Computed values

lanthanum yttrium tin oxide (La2YSnO) in P4/mmm | r²SCAN | shortest Y–O distance 2.35 Å | shortest La–O distance 2.56 Å | shortest La–Sn distance 3.48 Å
lithium indium chloride (LiInCl2) in Ima2 | r2SCAN+rVV10 | shortest Li–Cl distance 2.30 Å | shortest In–Cl distance 2.81 Å
thulium molybdenum selenide (TmMo6Se8) in R-3 | r²SCAN | shortest Mo–Se distance 2.52 Å | shortest Tm–Se distance 2.76 Å
Cr-Rh-Ga compound Cr3Rh4Ga in I4/mmm | r²SCAN | shortest Cr–Rh distance 2.63 Å | shortest Rh–Ga distance 2.63 Å
C20H22CuO4 in P-1 | r2SCAN+rVV10 | shortest H–C distance 1.08 Å | shortest C–O distance 1.29 Å | distance between nearest carbon atoms 1.39 Å | shortest Cu–O distance 1.90 Å
Th-Os-Ag compound Th2OsAg in P21/m | r²SCAN | shortest Th–Os distance 2.83 Å | shortest Os–Ag distance 3.08 Å
TiVCoAl in F-43m | r²SCAN | shortest Co–Al distance 2.60 Å | shortest Ti–V distance 2.60 Å | shortest V–Al distance 2.60 Å
NiRhPt2 in I4/mmm | r²SCAN | shortest Ni–Rh distance 2.70 Å | distance between nearest platinum atoms 2.70 Å
lithium thallium copper bromide (LiTlCuBr4) in P-1 | r2SCAN+U+rVV10 | shortest Cu–Br distance 2.37 Å | shortest Li–Br distance 2.58 Å | shortest Tl–Br distance 3.32 Å
scandium cobalt phosphide (ScCo4P2) in P42/mnm | r²SCAN | shortest Co–P distance 2.21 Å | shortest Sc–P distance 2.69 Å
C18H9N5 in P-1 | r2SCAN+rVV10 | shortest H–N distance 1.01 Å | shortest C–H distance 1.08 Å | shortest C–N distance 1.16 Å | distance between nearest carbon atoms 1.38 Å
Mg-Hf-Rh-Ga compound Mg2HfRh4Ga in P4/mmm | r²SCAN | shortest Mg–Rh distance 2.65 Å | shortest Rh–Ga distance 2.65 Å | shortest Hf–Rh distance 2.72 Å